{"formula": "Cu2Ga2TeSe3", "sg": "C2, monoclinic", "xc": "r2SCAN+rVV10", "formation energy [eV/atom]": -0.5}
{"formula": "Rb3Ca2F7", "sg": "I4/mmm, tetragonal", "xc": "DFT (r2SCAN)", "shear modulus [GPa]": 23, "Young's modulus [GPa]": 58}
{"formula": "Pb2Y2O7", "sg": "Fd-3m, cubic", "xc": "DFT (r2SCAN)", "depth of the self-trapped hole's level [eV]": 0.57, "hole self-trapping energy [eV]": 0.13, "depth of the level of a hole self-trapped on O [eV]": 0.57}
{"formula": "high-temperature lanthanum borate", "xc": "hybrid DFT (HSE06)", "calculated least direct gap [eV]": 6.56, "density [g/cm³]": 5.11, "energy above competing phases [meV/atom]": 10, "expt.": "density 5.06 g/cm³ (high-temperature monoclinic, directly measured density)"}
{"formula": "ScTi2PtN", "sg": "Cmcm, orthorhombic", "xc": "DFT (r2SCAN)", "bulk modulus [GPa]": 168}
{"formula": "V4MoMn", "sg": "P4/mmm, tetragonal", "xc": "DFT (r2SCAN)", "formation energy [eV/atom]": -0.1}
{"formula": "CaSnTeO6", "sg": "P312, trigonal", "case": "(10-12)-oriented surface", "xc": "DFT (r2SCAN)", "remark": "may be polar", "surface energy [J/m2]": 1.2}
{"formula": "Ba7Cu16AlO16", "sg": "I-42m", "xc": "DFT (PBEsol)", "shear modulus [GPa]": 22, "Young's modulus [GPa]": 61}
{"formula": "CuGa3As2Te2", "sg": "P-4m2, tetragonal", "case": "(001)-oriented surface", "xc": "RPBE", "adsorption energy of CO by RPBE [eV]": -0.57}
{"formula": "HoIn", "sg": "Pm-3m", "xc": "DFT (r2SCAN)", "remark": "4f moments left out", "magnetic moment [μB/atom]": 0.0}
{"formula": "TbMg4O(BO3)3", "sg": "Cm, monoclinic", "xc": "PBE0", "volume [Å³/atom]": 10}
{"formula": "AgMgGaTe3", "sg": "I-42d, tetragonal", "case": "(110)-oriented surface", "xc": "DFT (r2SCAN)", "ionization potential [eV]": 5.6}
{"formula": "silicon nitride imide", "sg": "Cmc21, orthorhombic", "xc": "r2SCAN+rVV10", "density [g/cm³]": 2.78, "energy above competing phases [meV/atom]": -15, "cohesive energy [eV/atom]": 5.52}
{"formula": "Hg3Cd8CrTe12", "sg": "P1", "case": "(011) surface", "xc": "r2SCAN+rVV10", "surface energy [J/m2]": 0.4}
{"formula": "HfTi2C2", "sg": "R-3m, rhombohedral", "case": "interstitial Zn (Zn_i)", "xc": "DFT (r2SCAN)", "binding energy of one added Zn atom [eV]": -0.86, "voltage for one added Zn atom [V]": -0.43, "volume that one added Zn atom takes up [Å³]": 16.3, "change of the cell's net moment with one Zn atom added [μB]": 3.01}
{"formula": "Ru3Ir7", "sg": "C2/m, monoclinic", "case": "(11-2)-oriented surface", "xc": "RPBE", "adsorption energy of whole N2 in RPBE [eV]": -0.38}
{"formula": "HfTi4N4", "sg": "I4/m, tetragonal", "xc": "DFT (PBEsol)", "shear modulus [GPa]": 145, "Young's modulus [GPa]": 365}
{"formula": "Cu7Ge", "sg": "Fm-3m", "xc": "DFT (r2SCAN)", "volume [Å³/atom]": 12}
{"formula": "ZrCo4Al", "sg": "F-43m, cubic", "case": "non-spin-polarized", "xc": "DFT (r2SCAN)", "bulk modulus [GPa]": 211}
{"formula": "Rb2SnTe5", "sg": "I4/mcm", "xc": "r2SCAN+rVV10", "formation energy [eV/atom]": -0.7}
{"formula": "Hf3CuSi3", "sg": "C2/m, monoclinic", "xc": "DFT (r2SCAN)", "volume [Å³/atom]": 16}
{"formula": "Hf2InN", "sg": "P63/mmc, hexagonal", "xc": "DFT (LDA)", "bulk modulus [GPa]": 168}
{"formula": "half-Heusler TiPdSn", "sg": "F-43m, cubic", "xc": "DFT (r2SCAN)", "shear modulus [GPa]": 53, "Young's modulus [GPa]": 141}
{"formula": "CdGa4Bi4S", "sg": "R3m, rhombohedral", "xc": "DFT (r2SCAN)", "density [g/cm³]": 6.80, "energy above competing phases [meV/atom]": 19, "cohesive energy [eV/atom]": 2.61, "states at Fermi level [per eV per atom]": 0.02}
{"formula": "Zr5Pb3S", "sg": "P63/mcm", "case": "(0001) surface", "xc": "the study of adsorption in HSE06 (starting from r2SCAN's structures)", "adsorption energy of H by HSE06 [eV]": -0.95}
{"formula": "Ag4Ir3V(SO4)8", "sg": "P-1", "xc": "r2SCANh", "remark": "the magnetic order is undecided", "largest atomic moment [μB]": 1.57, "magnetisation [T]": 0.04}
{"formula": "Sr3W2O9", "sg": "C2/c", "case": "interstitial Mg", "xc": "DFT (r2SCAN)", "remark": "may include the filling of a band, for that concentration alone", "binding energy of one added Mg atom [eV]": -0.10}
{"formula": "In2VTe4", "sg": "P-3m1, trigonal", "xc": "r2SCAN+rVV10", "bulk modulus [GPa]": 29}
{"formula": "Lu2MgSe4", "sg": "Fd-3m, cubic", "xc": "hybrid DFT (HSE06)", "calculated least direct gap [eV]": 2.27, "calculated band gap with spin-orbit coupling [eV]": 2.10}
{"formula": "CrPd6Te2", "sg": "I4mm, tetragonal", "xc": "DFT (r2SCAN)", "shear modulus [GPa]": 33, "Young's modulus [GPa]": 89}
{"formula": "Ag(C4H6N2S)(NO3)", "sg": "P21", "xc": "r2SCAN+rVV10", "shear modulus [GPa]": 5, "Young's modulus [GPa]": 13}
{"formula": "InGeTe2", "sg": "R-3m, rhombohedral", "xc": "r2SCAN+rVV10", "formation energy [eV/atom]": -0.2}